Computed values

At the mTASK level, TiNb5W2Al4 (I4mm) (+1.2% shear strain between [110] and [001]) shows a calculated band gap of 0.00 eV.
According to HSE06, Ag2CdGeS4 (I-4) (+0.75% biaxial strain in the (001) plane) has a calculated band gap of 1.97 eV. Experimentally, unstrained Ag2CdGeS4 (orthorhombic) has a band gap of 2.32 eV.
At the PBEsol level, LiYPdGe (F-43m, #216) shows a calculated band gap of 0.52 eV.
At the HSE06 level, Mg3Zn2Cu (Cmmm) (on the lattice of Mg3Au2Cu) shows a calculated band gap of 0.00 eV.
According to HSE06, Ga<sub>2</sub>Al<sub>2</sub>AsN<sub>3</sub> (P3m1, #156) has a calculated band gap of 0.00 eV.
At the HSE06 level, ordered InP<sub>0.5</sub>As<sub>0.5</sub> (P3m1, #156) shows a calculated band gap of 0.84 eV.
According to GW (G0W0 from HSE06), GaAl3N2P2 (Pm) (+4.5% uniaxial strain along [001]) has a calculated band gap of 1.76 eV.
According to HSE06, MgCdZn2TeSe3 (Cm) has a calculated band gap of 2.17 eV.